{"compound": "NiCl₂(10-14)", "system": "top Ni atom (originally bonded to 5 Cl) carrying 2 CF3COO (the surface has 2 Cl fewer), 1.44 nm² cell", "method": "r2SCAN+rVV10", "q_Bader(Ni) [e]": 1.23, "total Bader charge of the ligands [e]": -1.39, "outward relaxation of the Ni atom [Å]": 0.08, "length of the shortest bond between Ni and a surface atom [Å]": 2.33, "number of remaining Ni–surface bonds": 3}